Calculated properties

r2SCANh run on cubic uranium trisilicide (Pm-3m, #221) finished: m_spin(U) = 1.41 μB
B3LYP run on UAs2 (P4/nmm) finished: m_spin(U) = 2.04 μB [experiment: ordered moment = 1.6 μB (tetragonal, for U, neutron diffraction)]